monoclinic ZrO2(010) between TiN(001) electrodes with 5.5 more O per nm², added Y atom (bonded to 7 O at 2.14 to 2.48 Å; 2.9 Å into the monoclinic ZrO2(010) from the electrode's outer plane) at Y on Zr's site (2.9 Å into the monoclinic ZrO2(010) from the electrode's outer plane) in a stack
functional: LAK ΔSCF on r²SCAN geometries
remark: atoms' shifts narrowly missed their lab check; one small model of the interface; the oxide's binding energies are probably too high
Y 3d core-level shift relative to the free YF$_3$ molecule (solid BE from E$_F$, molecular BE from E$_{vac}$): -8.61 eV